{"compound": "MgSSeZn", "space_group": "Pm, no. 6", "system": "point defect As_{Se} (site 4 of 4), 1-in-8 replacement", "method": "HSE", "calculated maximum bandgap in the neighbourhood of the Fermi energy [eV]": 2.180, "calculated highest occupied to lowest unoccupied eigenvalue gap [eV]": 0.000}
{"compound": "YV6Sn6", "space_group": "P6/mmm", "method": "vdW-DF2", "density of states within about 0.4 eV of the Fermi energy [states/eV per atom]": 0.670}